DFT results

## (001) Sc2TaNbO8 surface [Immm], d_slab = 3.4 Å
PBE results
CBM depth below vacuum: 4.2 eV

## Ge3Si [P3m1], P substituting for Si (site 2 of 2), 12.5% P
LDA results
remark: doubtful
total spin magnetic moment of the cell: 0.089 Bohr magnetons
maximum site-projected spin moment: 0.016 Bohr magnetons

## (10-10) NiAs-type SnCu surface [P63/mmc], d_slab = 14.3 Å
r2SCAN results
E_surf: 0.9 J/m²

## (11-20) InAl2N2P surface [P3m1], d_slab = 3.5 Å
r2SCAN results
average nearest-neighbor distance ⟨dNN⟩: 1.915 Å
slab thickness between the outermost nuclei: 2.660 Å
shortest nearest-neighbor distance: 1.786 Å

## (001) RuNiSi2 surface [P21], d_slab = 4.6 Å
PBEsol results
E_surf: 2.1 J/m²

## willemite-II silicon nitride [I-43d], neutral Si vacancy, N-rich case, periodic cell with 28 atoms
r2SCAN results
remark: doubtful: it includes the strain energy of another functional's geometry
energy of formation: 7.8 eV

## CsAgF3 [I4/mcm]
r2SCAN results
a-axis lattice constant: 6.349 Å
lattice parameter c: 8.705 Å
observed: a = 6.489, c = 8.52 Å (tetragonal distorted perovskite)

## skippenite (Bi2Se2Te) [R-3m], sheet, 1 layer
PET-OMAD-S+D3(BJ) (machine-learned potential) results
cleavage energy Ecl: 0.7 J/m²